Simulation summary

| formula | case | method | remark | energy change from the stoichiometric interface (relative to N2 and O2 at 0 K, uncorrected) [eV per N replaced] |
|---|---|---|---|---|
| wurtzite-phase Al$_{0.67}$Sc$_{0.33}$N(0001) layer between two platinum (111) contacts held at the same potential | 8 cation planes thick, ordered alloy with zigzag chains of the rarer cation, fcc Pt strained to fit the film, abrupt single-domain model, with 1/3 N removed and 1/3 O added for each outermost cation at its top interface, polarized away from the top interface | LDA on r2SCAN+rVV10 geometries | not checked against measurements; includes any change in the interface's reconstruction | -3.48 |